compound & space group & theory & remark & result \\
\hline
LaGaO$_{3}$/CaTiO$_{3}$ heterostructure on SrTiO$_{3}$(001) & - & a dielectric-dependent hybrid+SOC & - & valence band lineup (first layer measured from the second layer) -0.189 eV; theoretical band gap of the first layer 5.78 eV; theoretical band gap of the second layer 3.83 eV \\
NbRh on amorphous ZrO2 & - & r²SCAN & a learned potential made the glass; this method failed a lab check: effective work function on HfO₂ & effective metal work function 4.08 eV \\
VRh$_{2}$ & Pnma & r²SCAN+rVV10 & - & adhesion energy per unit area on Cu(111) calculated with r2SCAN+rVV10 3.62 J/m^2; excess energy per unit area of the interface with copper (111) at the r²SCAN+rVV10 level 1.20 J/m^2; r2SCAN+rVV10 wetting ratio with Cu(111) 0.972 \\
fcc Pb(111)/cubic SrS(100) interface & - & r²SCAN+rVV10 & - & minimum distance across the interface d$_{min}$ 3.07 Å; interfacial dipole energy 0.961 eV \\